Relaxed structures from a DFT study of an adatom of F on free-standing monolayer MoS2 (2H) under 2% biaxial compression

They can include metastable forms and reference structures, such as a clean host or a free molecule. Learned potentials proposed many of the starting structures, and made any amorphous part.

A slab (FMo36S72, charge -1), relaxed in HSE06:
109
Lattice="18.5239 0 0 -9.262 16.0422 0 0 0 19" pbc="T T F"
S 0 1.779 7.074
S 3.082 1.786 7.066
S 6.173 1.781 7.07
S 9.262 1.781 7.071
S 12.351 1.782 7.069
S 15.442 1.786 7.065
S -1.541 4.456 7.075
S 1.541 4.456 7.075
S 4.628 4.458 7.072
S 7.717 4.457 7.071
S 10.807 4.457 7.071
S 13.896 4.458 7.071
S -3.085 7.131 7.076
S 0 7.131 7.078
S 3.085 7.131 7.076
S 6.172 7.131 7.072
S 9.262 7.132 7.069
S 12.352 7.132 7.072
S -4.629 9.806 7.075
S -1.543 9.803 7.078
S 1.543 9.803 7.078
S 4.629 9.806 7.075
S 7.713 9.806 7.065
S 10.811 9.806 7.065
S -6.177 12.479 7.074
S -3.088 12.475 7.076
S 0 12.475 7.076
S 3.088 12.475 7.075
S 6.178 12.479 7.073
S 9.262 12.487 7.067
S -7.727 15.146 7.067
S -4.631 15.145 7.066
S -1.544 15.148 7.072
S 1.543 15.148 7.072
S 4.631 15.145 7.064
S 7.727 15.146 7.066
Mo -1.542 2.672 8.64
Mo 1.542 2.672 8.641
Mo 4.628 2.673 8.636
Mo 7.717 2.673 8.638
Mo 10.807 2.673 8.637
Mo 13.896 2.672 8.635
Mo -3.086 5.347 8.642
Mo 0 5.348 8.645
Mo 3.086 5.347 8.643
Mo 6.173 5.348 8.639
Mo 9.262 5.348 8.637
Mo 12.351 5.348 8.639
Mo -4.63 8.022 8.642
Mo -1.543 8.021 8.646
Mo 1.543 8.021 8.646
Mo 4.63 8.022 8.642
Mo 7.718 8.024 8.635
Mo 10.806 8.024 8.636
Mo -6.175 10.697 8.64
Mo -3.087 10.695 8.645
Mo 0 10.694 8.646
Mo 3.087 10.695 8.645
Mo 6.175 10.697 8.64
Mo 9.262 10.703 8.623
Mo -4.633 13.368 8.641
Mo -1.544 13.367 8.643
Mo 1.544 13.367 8.642
Mo 4.633 13.368 8.64
Mo 7.726 13.373 8.647
Mo 10.798 13.373 8.647
Mo -6.182 16.038 8.624
Mo -3.09 16.04 8.636
Mo 0 16.041 8.64
Mo 3.09 16.04 8.635
Mo 6.182 16.038 8.622
Mo 9.262 16.033 8.647
S 0 1.775 10.211
S 3.083 1.771 10.203
S 6.171 1.78 10.204
S 9.262 1.782 10.206
S 12.353 1.78 10.203
S 15.441 1.77 10.202
S -1.544 4.452 10.211
S 1.544 4.452 10.211
S 4.63 4.453 10.208
S 7.718 4.456 10.206
S 10.806 4.456 10.206
S 13.894 4.452 10.207
S -3.089 7.129 10.212
S 0 7.129 10.215
S 3.089 7.129 10.212
S 6.178 7.133 10.207
S 9.262 7.134 10.203
S 12.346 7.132 10.207
S -4.635 9.806 10.211
S -1.544 9.804 10.215
S 1.545 9.804 10.215
S 4.635 9.806 10.211
S 7.726 9.813 10.202
S 10.797 9.813 10.203
S -6.18 12.48 10.212
S -3.091 12.479 10.211
S 0 12.479 10.212
S 3.091 12.479 10.211
S 6.181 12.481 10.211
S 9.262 12.488 10.222
S -7.727 15.145 10.222
S 7.727 15.145 10.222
S -4.644 15.153 10.203
S -1.547 15.152 10.208
S 1.548 15.152 10.207
S 4.644 15.153 10.202
F 9.256 14.258 11.936

A slab (FMo36S72, charge -2, net moment 1 μB), relaxed in r2SCAN+rVV10:
109
Lattice="18.6531 0 0 -9.3265 16.154 0 0 0 19" pbc="T T F"
S -0.007 1.79 7.034
S 3.109 1.789 7.031
S 6.224 1.788 7.028
S 9.323 1.789 7.031
S 12.438 1.795 7.025
S 15.553 1.79 7.034
S -1.553 4.488 7.035
S 1.55 4.49 7.03
S 4.66 4.485 7.035
S 7.773 4.485 7.033
S 10.89 4.483 7.025
S 13.993 4.487 7.028
S -3.099 7.176 7.032
S -0.006 7.177 7.035
S 3.107 7.188 7.028
S 6.217 7.181 7.033
S 9.327 7.18 7.035
S 12.439 7.18 7.035
S -4.662 9.872 7.042
S -1.553 9.872 7.042
S 1.559 9.87 7.032
S 4.657 9.871 7.031
S 7.773 9.881 7.025
S 10.883 9.874 7.035
S -6.215 12.573 7.032
S -3.108 12.564 7.041
S -0.002 12.563 7.043
S 3.108 12.566 7.04
S 6.219 12.565 7.026
S 9.328 12.566 7.028
S -7.771 15.256 7.036
S -4.668 15.252 7.035
S -1.553 15.261 7.031
S 1.556 15.254 7.04
S 4.665 15.257 7.042
S 7.773 15.266 7.034
Mo 3.107 0 8.614
Mo 6.219 -0.001 8.614
Mo 12.434 0.008 8.614
Mo 15.554 0.005 8.622
Mo 18.65 0.001 8.622
Mo 1.549 2.689 8.598
Mo 4.669 2.682 8.608
Mo 7.773 2.69 8.61
Mo 10.885 2.691 8.608
Mo 13.998 2.688 8.599
Mo 17.098 2.688 8.622
Mo -3.106 5.384 8.614
Mo 0 5.382 8.613
Mo 3.103 5.394 8.608
Mo 6.219 5.385 8.608
Mo 9.336 5.375 8.608
Mo 12.438 5.383 8.608
Mo -4.653 8.067 8.614
Mo -1.554 8.077 8.617
Mo 1.555 8.077 8.614
Mo 4.662 8.078 8.61
Mo 7.769 8.09 8.608
Mo 10.884 8.078 8.61
Mo -6.221 10.782 8.614
Mo -3.106 10.77 8.618
Mo 0.008 10.761 8.618
Mo 3.108 10.77 8.614
Mo 6.219 10.772 8.608
Mo 9.327 10.772 8.608
Mo -7.771 13.462 8.614
Mo -4.662 13.461 8.617
Mo -1.558 13.473 8.618
Mo 1.555 13.461 8.617
Mo 4.67 13.456 8.614
Mo 7.773 13.47 8.599
Mo 0.001 16.152 8.614
S -0.008 1.789 10.205
S 3.1 1.797 10.184
S 6.222 1.793 10.194
S 9.326 1.794 10.191
S 12.447 1.802 10.19
S 15.555 1.79 10.205
S -1.553 4.485 10.197
S 1.552 4.477 10.184
S 4.66 4.485 10.181
S 7.773 4.487 10.184
S 10.89 4.482 10.19
S 13.991 4.475 10.187
S -3.102 7.174 10.198
S -0.003 7.174 10.195
S 3.11 7.183 10.194
S 6.218 7.18 10.184
S 9.325 7.179 10.182
S 12.436 7.175 10.187
S -4.666 9.87 10.189
S -1.553 9.871 10.194
S 1.563 9.868 10.199
S 4.663 9.871 10.191
S 7.773 9.881 10.191
S 10.878 9.874 10.187
S -6.219 12.572 10.199
S -3.109 12.565 10.194
S -0.001 12.563 10.193
S 3.112 12.565 10.192
S 6.231 12.569 10.19
S 9.317 12.57 10.187
S -7.773 15.258 10.197
S -4.669 15.256 10.195
S -1.553 15.265 10.2
S 1.557 15.258 10.192
S 4.668 15.259 10.192
S 7.774 15.267 10.205
F 17.097 0.894 11.975

A slab (FMo36S72, charge +1), relaxed in HSE06:
109
Lattice="18.5239 0 0 -9.262 16.0422 0 0 0 19" pbc="T T F"
S 0.011 1.792 7.232
S 3.094 1.78 7.233
S 6.181 1.781 7.226
S 9.267 1.781 7.226
S 12.354 1.78 7.234
S 15.436 1.791 7.232
S -1.538 4.454 7.233
S 1.553 4.456 7.23
S 4.638 4.453 7.226
S 7.724 4.453 7.224
S 10.81 4.452 7.226
S 13.896 4.456 7.23
S -3.082 7.126 7.227
S 0.006 7.126 7.227
S 3.094 7.126 7.226
S 6.181 7.125 7.226
S 9.267 7.125 7.226
S 12.354 7.126 7.226
S -4.625 9.8 7.226
S -1.538 9.8 7.226
S 1.55 9.8 7.227
S 4.636 9.796 7.23
S 7.724 9.799 7.233
S 10.813 9.796 7.229
S -6.168 12.474 7.232
S -3.081 12.474 7.226
S 0.006 12.475 7.227
S 3.092 12.474 7.233
S 6.172 12.463 7.232
S 9.276 12.463 7.231
S -7.699 15.146 7.231
S -4.621 15.149 7.229
S -1.538 15.149 7.226
S 1.545 15.149 7.23
S 4.623 15.147 7.232
S 7.724 15.148 7.269
Mo 0.049 0.021 8.81
Mo 6.183 -0.001 8.796
Mo 9.265 -0.001 8.797
Mo 15.399 0.021 8.812
Mo -1.538 2.672 8.805
Mo 1.552 2.68 8.804
Mo 4.64 2.672 8.797
Mo 7.724 2.672 8.795
Mo 10.808 2.672 8.798
Mo 13.896 2.68 8.804
Mo -3.084 5.347 8.799
Mo 0.008 5.346 8.799
Mo 3.096 5.346 8.797
Mo 6.181 5.344 8.795
Mo 9.267 5.344 8.795
Mo 12.352 5.346 8.797
Mo -4.626 8.017 8.796
Mo -1.538 8.018 8.795
Mo 1.55 8.018 8.796
Mo 4.637 8.014 8.797
Mo 7.724 8.014 8.797
Mo 10.811 8.014 8.796
Mo -6.168 10.688 8.798
Mo -3.082 10.692 8.795
Mo 0.006 10.692 8.795
Mo 3.092 10.688 8.799
Mo 6.174 10.684 8.804
Mo 9.275 10.684 8.803
Mo 7.724 13.315 8.81
Mo -7.711 13.364 8.804
Mo -4.622 13.366 8.798
Mo -1.538 13.366 8.795
Mo 1.546 13.366 8.799
Mo 4.635 13.364 8.805
Mo -6.159 16.037 8.803
Mo 3.083 16.037 8.804
S 7.725 15.147 10.201
S 0.016 1.808 10.38
S 3.103 1.784 10.37
S 6.184 1.781 10.366
S 9.264 1.781 10.366
S 12.345 1.785 10.371
S 15.432 1.809 10.381
S -1.538 4.461 10.369
S 1.555 4.464 10.37
S 4.64 4.455 10.366
S 7.724 4.453 10.364
S 10.808 4.455 10.366
S 13.893 4.465 10.37
S -3.082 7.13 10.366
S 0.006 7.13 10.366
S 3.093 7.126 10.366
S 6.181 7.123 10.366
S 9.268 7.123 10.366
S 12.355 7.127 10.366
S -4.623 9.799 10.365
S -1.538 9.8 10.364
S 1.547 9.799 10.366
S 4.63 9.789 10.37
S 7.724 9.789 10.37
S 10.819 9.79 10.369
S -6.162 12.47 10.368
S -3.079 12.473 10.365
S 0.003 12.472 10.366
S 3.086 12.469 10.369
S 6.161 12.45 10.38
S 9.288 12.45 10.38
S -7.682 15.142 10.38
S -4.612 15.147 10.369
S -1.538 15.148 10.366
S 1.536 15.147 10.37
S 4.606 15.142 10.381
F 7.73 15.144 11.776

A slab (FMo36S72, net moment 1 μB), relaxed in HSE06:
109
Lattice="18.5239 0 0 -9.262 16.0422 0 0 0 19" pbc="T T F"
S 0 1.791 7.088
S 3.086 1.792 7.085
S 6.174 1.789 7.084
S 9.262 1.79 7.083
S 12.35 1.789 7.084
S 15.438 1.792 7.085
S -1.543 4.467 7.084
S 1.543 4.467 7.084
S 4.63 4.466 7.082
S 7.718 4.464 7.081
S 10.806 4.464 7.081
S 13.894 4.466 7.082
S -3.087 7.142 7.085
S 0 7.142 7.086
S 3.087 7.142 7.085
S 6.173 7.14 7.084
S 9.262 7.14 7.083
S 12.351 7.14 7.084
S -4.633 9.817 7.092
S -1.544 9.816 7.089
S 1.545 9.816 7.089
S 4.633 9.817 7.092
S 7.717 9.814 7.089
S 10.807 9.814 7.089
S -6.179 12.489 7.101
S -3.09 12.488 7.093
S 0 12.487 7.09
S 3.09 12.488 7.093
S 6.179 12.489 7.101
S 9.262 12.493 7.102
S -7.72 15.158 7.096
S -4.633 15.157 7.091
S -1.544 15.159 7.088
S 1.545 15.159 7.087
S 4.633 15.157 7.091
S 7.721 15.158 7.096
Mo 9.262 5.355 8.65
Mo 0 0.014 8.662
Mo 3.088 0.014 8.658
Mo 6.175 0.009 8.656
Mo 9.262 0.009 8.654
Mo 12.35 0.009 8.656
Mo 15.436 0.014 8.658
Mo -1.544 2.686 8.654
Mo 1.544 2.686 8.654
Mo 4.631 2.684 8.652
Mo 7.718 2.682 8.651
Mo 10.806 2.682 8.651
Mo 13.893 2.684 8.652
Mo -3.087 5.358 8.652
Mo 0 5.359 8.653
Mo 3.087 5.358 8.652
Mo 6.174 5.356 8.65
Mo 12.35 5.356 8.65
Mo -4.631 8.03 8.655
Mo -1.544 8.032 8.655
Mo 1.544 8.032 8.655
Mo 4.631 8.03 8.655
Mo 7.717 8.026 8.654
Mo 10.807 8.026 8.654
Mo -6.176 10.703 8.664
Mo -3.087 10.705 8.66
Mo 0 10.705 8.658
Mo 3.087 10.705 8.66
Mo 6.176 10.703 8.664
Mo 9.262 10.696 8.655
Mo -7.719 13.385 8.678
Mo -4.631 13.378 8.665
Mo -1.544 13.379 8.659
Mo 1.544 13.379 8.659
Mo 4.632 13.378 8.665
Mo 7.72 13.385 8.678
S 0 1.799 10.226
S 3.089 1.798 10.224
S 6.175 1.794 10.221
S 9.262 1.793 10.22
S 12.349 1.794 10.221
S 15.435 1.798 10.223
S -1.544 4.468 10.222
S 1.544 4.468 10.222
S 4.632 4.466 10.22
S 7.719 4.465 10.219
S 10.805 4.465 10.219
S 13.892 4.466 10.22
S -3.087 7.138 10.223
S 0 7.139 10.223
S 3.087 7.138 10.223
S 6.174 7.135 10.222
S 9.262 7.134 10.22
S 12.35 7.135 10.222
S -4.63 9.809 10.228
S -1.543 9.812 10.227
S 1.543 9.812 10.227
S 4.63 9.809 10.228
S 7.715 9.801 10.229
S 10.81 9.801 10.229
S -6.167 12.482 10.239
S -3.085 12.487 10.23
S 0 12.487 10.227
S 3.085 12.487 10.23
S 6.167 12.482 10.239
S 9.262 12.51 10.219
S -7.711 15.18 10.233
S -4.63 15.165 10.228
S -1.543 15.163 10.225
S 1.543 15.163 10.225
S 4.63 15.165 10.228
S 7.712 15.18 10.233
F 9.264 13.145 11.919

A slab (FMo36S72, net moment 1 μB), relaxed in HSE06:
109
Lattice="18.5239 0 0 -9.262 16.0422 0 0 0 19" pbc="T T F"
S -0.006 1.78 7.099
S 3.078 1.785 7.089
S 6.167 1.786 7.082
S 9.255 1.786 7.079
S 12.345 1.785 7.081
S 15.433 1.786 7.087
S -1.547 4.456 7.09
S 1.538 4.456 7.091
S 4.624 4.459 7.085
S 7.711 4.46 7.081
S 10.8 4.46 7.079
S 13.889 4.46 7.082
S -3.09 7.132 7.083
S -0.003 7.131 7.087
S 3.083 7.133 7.088
S 6.168 7.134 7.085
S 9.255 7.135 7.082
S 12.345 7.134 7.08
S -4.635 9.806 7.082
S -1.547 9.805 7.084
S 1.541 9.806 7.087
S 4.628 9.809 7.091
S 7.711 9.81 7.089
S 10.801 9.807 7.083
S -6.181 12.481 7.086
S -3.092 12.479 7.082
S -0.003 12.479 7.083
S 3.086 12.48 7.09
S 6.173 12.483 7.099
S 9.256 12.483 7.094
S -7.727 15.153 7.094
S -4.637 15.153 7.083
S -1.549 15.153 7.08
S 1.538 15.152 7.082
S 4.626 15.153 7.087
S 7.718 15.151 7.1
Mo 6.17 0.003 8.65
Mo 9.256 0.003 8.648
Mo 7.712 2.677 8.649
Mo 10.799 2.678 8.648
Mo 9.256 5.351 8.649
Mo 12.343 5.351 8.649
Mo 10.801 8.023 8.65
Mo 0 -0.002 8.676
Mo 3.086 0.002 8.656
Mo 12.34 0.004 8.652
Mo 15.424 0.007 8.653
Mo 1.538 2.676 8.663
Mo 4.626 2.677 8.654
Mo 13.885 2.68 8.652
Mo 16.974 2.676 8.662
Mo -0.005 5.35 8.658
Mo 3.082 5.35 8.656
Mo 6.169 5.351 8.652
Mo 15.431 5.351 8.653
Mo -1.548 8.024 8.653
Mo 1.539 8.024 8.656
Mo 4.626 8.024 8.656
Mo 7.713 8.024 8.653
Mo 13.889 8.024 8.65
Mo -3.091 10.697 8.651
Mo -0.004 10.697 8.653
Mo 3.082 10.698 8.658
Mo 6.169 10.698 8.662
Mo 9.26 10.695 8.656
Mo 12.346 10.696 8.652
Mo -7.72 13.369 8.66
Mo -4.634 13.371 8.652
Mo -1.548 13.371 8.65
Mo 1.538 13.372 8.653
Mo 4.626 13.373 8.662
Mo 7.72 13.369 8.676
S -0.005 1.794 10.237
S 3.087 1.784 10.226
S 6.172 1.785 10.219
S 9.256 1.786 10.217
S 12.34 1.788 10.218
S 15.423 1.795 10.227
S -1.551 4.462 10.226
S 1.54 4.462 10.228
S 4.628 4.459 10.223
S 7.714 4.459 10.218
S 10.799 4.46 10.217
S 13.884 4.462 10.22
S -3.093 7.133 10.221
S -0.006 7.134 10.225
S 3.083 7.133 10.225
S 6.171 7.131 10.223
S 9.258 7.131 10.219
S 12.344 7.132 10.218
S -4.634 9.805 10.22
S -1.549 9.807 10.221
S 1.537 9.807 10.224
S 4.624 9.804 10.228
S 7.716 9.803 10.226
S 10.805 9.802 10.222
S -6.174 12.477 10.224
S -3.09 12.479 10.22
S -0.006 12.481 10.221
S 3.078 12.481 10.226
S 6.162 12.476 10.237
S 9.27 12.465 10.231
S 7.732 15.143 10.217
S -7.704 15.15 10.232
S -4.63 15.152 10.222
S -1.548 15.154 10.218
S 1.534 15.156 10.22
S 4.613 15.157 10.227
F 8.277 14.821 11.921

A slab (FMo36S72, charge -1), relaxed in HSE06:
109
Lattice="18.5239 0 0 -9.262 16.0422 0 0 0 19" pbc="T T F"
S -0.008 1.784 7.074
S 3.074 1.79 7.065
S 6.165 1.786 7.07
S 9.254 1.786 7.071
S 12.343 1.786 7.07
S 15.434 1.791 7.065
S -1.549 4.462 7.076
S 1.533 4.462 7.076
S 4.62 4.463 7.072
S 7.709 4.462 7.071
S 10.799 4.462 7.071
S 13.888 4.463 7.072
S -3.093 7.136 7.077
S -0.008 7.136 7.079
S 3.077 7.136 7.077
S 6.164 7.136 7.072
S 9.254 7.137 7.07
S 12.344 7.136 7.072
S -4.638 9.81 7.076
S -1.551 9.808 7.079
S 1.534 9.808 7.079
S 4.621 9.81 7.076
S 7.705 9.811 7.065
S 10.803 9.811 7.066
S -6.186 12.484 7.074
S -3.096 12.48 7.076
S -0.008 12.479 7.077
S 3.08 12.479 7.076
S 6.169 12.484 7.074
S 9.254 12.492 7.067
S -4.639 15.149 7.066
S 4.622 15.149 7.065
S -7.735 15.151 7.067
S -1.552 15.152 7.072
S 1.535 15.152 7.072
S 7.719 15.151 7.067
Mo 3.072 0.001 8.624
Mo 6.164 0.003 8.636
Mo 9.254 0.003 8.64
Mo 12.344 0.003 8.636
Mo 15.435 0.001 8.623
Mo 1.534 2.677 8.641
Mo 4.62 2.677 8.636
Mo 7.709 2.678 8.638
Mo 10.798 2.678 8.638
Mo 13.888 2.677 8.636
Mo 16.974 2.677 8.64
Mo -0.008 5.353 8.646
Mo 3.078 5.352 8.643
Mo 6.165 5.353 8.64
Mo 9.254 5.353 8.638
Mo 12.342 5.353 8.64
Mo 15.43 5.352 8.643
Mo -1.551 8.026 8.647
Mo 1.535 8.026 8.647
Mo 4.622 8.027 8.643
Mo 7.71 8.029 8.636
Mo 10.798 8.029 8.636
Mo 13.885 8.027 8.643
Mo -3.095 10.699 8.646
Mo -0.008 10.699 8.647
Mo 3.079 10.699 8.646
Mo 6.167 10.702 8.641
Mo 9.254 10.708 8.624
Mo 12.34 10.702 8.641
Mo -4.641 13.373 8.641
Mo -1.553 13.372 8.643
Mo 1.536 13.372 8.643
Mo 4.625 13.373 8.64
Mo 7.718 13.378 8.647
Mo 10.79 13.378 8.648
Mo 9.253 16.038 8.647
S -0.008 1.781 10.212
S 3.074 1.775 10.203
S 6.163 1.785 10.204
S 9.254 1.787 10.206
S 12.345 1.785 10.203
S 15.433 1.775 10.203
S -1.552 4.457 10.211
S 1.535 4.457 10.211
S 4.622 4.457 10.208
S 7.71 4.461 10.206
S 10.798 4.461 10.206
S 13.885 4.457 10.208
S -3.097 7.134 10.213
S -0.008 7.134 10.216
S 3.081 7.134 10.213
S 6.169 7.137 10.208
S 9.254 7.139 10.204
S 12.338 7.137 10.208
S -4.643 9.81 10.212
S -1.553 9.809 10.216
S 1.536 9.809 10.216
S 4.626 9.811 10.211
S 7.718 9.819 10.203
S 10.789 9.818 10.203
S -6.189 12.485 10.212
S -3.099 12.484 10.212
S -0.008 12.484 10.213
S 3.083 12.484 10.211
S 6.172 12.486 10.212
S 9.253 12.493 10.222
S -7.736 15.151 10.222
S -4.652 15.158 10.203
S -1.556 15.157 10.208
S 1.539 15.157 10.208
S 4.636 15.158 10.203
S 7.718 15.151 10.222
F 9.25 14.267 11.935

A slab (FMo36S72, charge +1), relaxed in rev-vdW-DF2:
109
Lattice="18.6397 0 0 -9.3199 16.1425 0 0 0 19" pbc="T T F"
S 0.005 1.805 7.191
S 3.108 1.794 7.192
S 6.214 1.795 7.185
S 9.32 1.794 7.185
S 12.426 1.794 7.193
S 15.529 1.806 7.191
S -1.553 4.485 7.192
S 1.557 4.487 7.189
S 4.662 4.483 7.184
S 7.767 4.483 7.183
S 10.871 4.483 7.185
S 13.977 4.487 7.189
S -3.107 7.174 7.186
S 0.001 7.174 7.186
S 3.108 7.174 7.185
S 6.214 7.173 7.184
S 9.319 7.172 7.184
S 12.425 7.174 7.185
S -4.66 9.864 7.186
S -1.553 9.865 7.186
S 1.555 9.865 7.186
S 4.659 9.861 7.189
S 7.767 9.863 7.192
S 10.874 9.86 7.188
S 6.206 12.545 7.189
S 9.329 12.544 7.189
S -6.212 12.555 7.192
S -3.106 12.556 7.186
S 0.001 12.556 7.187
S 3.106 12.555 7.192
S -7.755 15.244 7.19
S -4.656 15.246 7.189
S -1.553 15.246 7.186
S 1.55 15.247 7.19
S 4.649 15.244 7.19
S 7.767 15.246 7.218
Mo 0.041 0.023 8.79
Mo 3.116 -0.002 8.784
Mo 6.217 0.002 8.777
Mo 9.318 0.002 8.777
Mo 12.418 -0.001 8.784
Mo 15.493 0.024 8.79
Mo -1.553 2.693 8.786
Mo 1.557 2.699 8.784
Mo 4.664 2.692 8.778
Mo 7.767 2.691 8.775
Mo 10.87 2.692 8.778
Mo 13.977 2.7 8.784
Mo -3.109 5.383 8.779
Mo 0.003 5.383 8.779
Mo 3.111 5.382 8.776
Mo 6.215 5.38 8.774
Mo 9.319 5.38 8.774
Mo 12.422 5.382 8.777
Mo -4.661 8.071 8.776
Mo -1.553 8.071 8.776
Mo 1.555 8.071 8.776
Mo 4.661 8.068 8.776
Mo 7.767 8.067 8.777
Mo 10.872 8.067 8.776
Mo -3.107 10.761 8.776
Mo 0.001 10.762 8.776
Mo 3.107 10.759 8.779
Mo 6.208 10.754 8.783
Mo 9.326 10.754 8.783
Mo 12.427 10.758 8.779
Mo 7.767 13.405 8.789
Mo -7.765 13.451 8.784
Mo -4.657 13.453 8.779
Mo -1.553 13.453 8.777
Mo 1.551 13.453 8.78
Mo 4.66 13.451 8.784
S 7.767 15.245 10.194
S 0.011 1.824 10.382
S 3.117 1.799 10.372
S 6.217 1.795 10.367
S 9.317 1.795 10.367
S 12.417 1.799 10.372
S 15.523 1.823 10.383
S -1.553 4.493 10.371
S 1.56 4.496 10.371
S 4.664 4.486 10.367
S 7.767 4.484 10.365
S 10.869 4.486 10.367
S 13.973 4.495 10.371
S -3.107 7.177 10.367
S 0.001 7.178 10.367
S 3.108 7.174 10.367
S 6.214 7.17 10.367
S 9.319 7.17 10.367
S 12.426 7.174 10.367
S -4.658 9.863 10.367
S -1.553 9.865 10.365
S 1.552 9.863 10.368
S 4.655 9.855 10.371
S 7.767 9.854 10.371
S 10.879 9.854 10.371
S 6.195 12.533 10.38
S 9.339 12.532 10.381
S -6.206 12.551 10.37
S -3.104 12.554 10.368
S -0.002 12.554 10.368
S 3.102 12.552 10.371
S -7.735 15.239 10.381
S -4.647 15.245 10.371
S -1.553 15.246 10.367
S 1.542 15.245 10.371
S 4.632 15.24 10.381
F 7.767 15.242 11.817

A slab (FMo36S72, net moment 1 μB), relaxed in rev-vdW-DF2:
109
Lattice="18.6397 0 0 -9.3199 16.1425 0 0 0 19" pbc="T T F"
S -0.001 1.791 7.042
S 3.104 1.793 7.036
S 6.212 1.794 7.031
S 9.32 1.793 7.03
S 12.428 1.793 7.033
S 15.534 1.793 7.036
S -1.551 4.481 7.038
S 1.553 4.482 7.038
S 4.659 4.484 7.034
S 7.766 4.484 7.031
S 10.873 4.484 7.03
S 13.981 4.484 7.033
S -3.104 7.173 7.033
S 0.002 7.173 7.036
S 3.107 7.174 7.036
S 6.213 7.175 7.034
S 9.319 7.175 7.031
S 12.428 7.174 7.031
S -4.658 9.864 7.032
S -1.551 9.863 7.033
S 1.556 9.864 7.036
S 4.661 9.866 7.038
S 7.765 9.867 7.036
S 10.875 9.865 7.032
S -6.213 12.555 7.034
S -3.105 12.554 7.032
S 0.002 12.554 7.033
S 3.11 12.555 7.038
S 6.215 12.557 7.043
S 9.321 12.557 7.037
S -7.767 15.244 7.037
S -4.659 15.244 7.032
S -1.553 15.244 7.031
S 1.554 15.244 7.033
S 4.661 15.245 7.036
S 7.769 15.244 7.037
Mo 6.214 -0.001 8.62
Mo 9.32 0 8.62
Mo 12.422 0 8.624
Mo 15.528 0.003 8.625
Mo -1.554 2.689 8.63
Mo 1.554 2.69 8.629
Mo 4.66 2.69 8.623
Mo 7.767 2.69 8.62
Mo 10.872 2.691 8.62
Mo 13.978 2.694 8.624
Mo -3.106 5.38 8.624
Mo 0.001 5.38 8.627
Mo 3.107 5.38 8.625
Mo 6.214 5.381 8.622
Mo 9.32 5.381 8.62
Mo 12.426 5.381 8.62
Mo -4.659 8.07 8.621
Mo -1.552 8.07 8.624
Mo 1.554 8.071 8.626
Mo 4.661 8.071 8.625
Mo 7.767 8.071 8.623
Mo 10.874 8.07 8.62
Mo -6.211 10.76 8.622
Mo -3.105 10.761 8.622
Mo 0.001 10.761 8.624
Mo 3.107 10.761 8.627
Mo 6.213 10.761 8.629
Mo 9.324 10.758 8.624
Mo -7.763 13.45 8.626
Mo -4.658 13.451 8.622
Mo -1.552 13.451 8.621
Mo 1.554 13.452 8.624
Mo 4.661 13.453 8.63
Mo 7.773 13.45 8.636
Mo -9.315 16.138 8.636
Mo -6.209 16.141 8.623
S 0.002 1.8 10.223
S 3.11 1.792 10.215
S 6.215 1.793 10.21
S 9.319 1.794 10.21
S 12.423 1.796 10.212
S 15.527 1.803 10.219
S -1.554 4.485 10.217
S 1.555 4.485 10.217
S 4.662 4.483 10.213
S 7.768 4.483 10.21
S 10.873 4.484 10.21
S 13.977 4.487 10.213
S -3.107 7.175 10.213
S 0 7.175 10.215
S 3.108 7.174 10.215
S 6.215 7.173 10.213
S 9.321 7.173 10.21
S 12.427 7.174 10.21
S -4.658 9.864 10.211
S -1.553 9.864 10.213
S 1.553 9.864 10.215
S 4.659 9.862 10.217
S 7.77 9.862 10.215
S 10.877 9.861 10.212
S 9.331 12.542 10.219
S -6.209 12.553 10.214
S -3.105 12.554 10.211
S 0 12.555 10.213
S 3.105 12.555 10.217
S 6.208 12.55 10.224
S -7.75 15.243 10.219
S -4.655 15.244 10.212
S -1.553 15.246 10.21
S 1.549 15.246 10.213
S 4.649 15.246 10.219
S 7.788 15.233 10.185
F 8.281 14.946 11.97
